Simulation summary

When Sn2GeSi (space group R3m) is calculated with HSE06, the calculated band-gap energy is 0.22 eV.

When Ta2TiC3 (space group P-3m1) is calculated with GGA-PBE, the cell length a is 3.141 angstrom and the lattice constant c is 7.661 angstrom.

When a (010)-oriented surface of β-NaFeO2-type magnesium silicon nitride (d_slab = 6.5 Å) is calculated with GGA-PBEsol, the EA is 2.78 eV.

We ran r²SCAN on the neutral O_{i} defect in ZrTa4C5 (space group C2/m) (30-site supercell) and found that its displacement d_max of the most displaced host atom is 0.351 angstrom.

We ran GGA-PBE on zincblende silver iodide and found that its cell length a is 6.624 angstrom, its ρ is 5.365 g cm⁻³, its ⟨d_NN⟩ is 2.868 angstrom and its average distance between Ag and its 4 nearest neighbours is 2.868 angstrom. When it is measured, a = 6.495 Å (miersite, sphalerite type, 298 K, X-ray diffraction) and the density is 5.68 g/cm³ (γ, 298 K).

When a (001)-oriented surface of zinc metasilicate (space group C2/m) (d_slab = 5.5 Å) is calculated with GGA-PBEsol, the ionization potential (IP) is 7.12 eV.

When a (100)-oriented surface of PtNiGe2 (space group Pmn21) (d_slab = 7.3 Å) is calculated with PW91, the D(E) averaged from about 0.2 eV below to about 0.2 eV above E_F is 0.514 states/eV per atom.

When Pb substituting for Li (site 1 of 2) in Li2TaNbO6 (space group R3) (1 in 8) is calculated with LAK (remark: doubtful), the net spin magnetic moment per cell is 0.207 Bohr magnetons and the maximum site-projected spin moment is 0.051 Bohr magnetons.

We ran PBE+D3(BJ) on the I_{Cl} defect (site 4 of 4) in HfTiCl8 (space group P2) (sublattice concentration 1/24) and found that its substitution energy E_sub is 0.94 eV.

We ran PET-MAD-S 1.6 (machine-learned potential) on Ba2PtLiAs2 (space group Amm2) and found that its average volume per atom is 26.3 Å3/atom.

We ran r²SCAN on N substituting for O (site 3 of 6) in TaVO5 (space group Pmm2) (5% N) and found that its cell length a is 3.723 angstrom, its b-axis length is 12.50 angstrom, its lattice constant c is 3.907 angstrom, its mean separation between the doped site and its nearest neighbour (NN) is 1.690 angstrom and its relative variation of the volume per atom is 0.188 %.

When the neutral Si_{Ge} defect in Mg2GeSiN4 (space group Pc) (32-atom host supercell, chemical potentials taken from the elemental phases) is calculated with SevenNet-0 (machine-learned potential), the defect formation enthalpy ΔH_f is -2.29 eV.

When the (11-20) surface of Pb4CdSTe4 (space group R3m) (8.8 Å film) is calculated with LDA, the EA is 4.07 eV.

When Mg6As3Bi (space group R-3m) is calculated with PET-OMAD-S (machine-learned potential), the average volume per atom is 24.9 Å3/atom.

We ran GGA-PBEsol on the (110) surface of VPdNi (space group Imm2) (6.5 Å film) and found that its WF is 4.75 eV.

When the neutral Cu_{i} defect in Sr2H3I (space group P-3m1) (24-site supercell) is calculated with GGA-PBE, the displacement d_max of the most displaced host atom is 0.845 angstrom.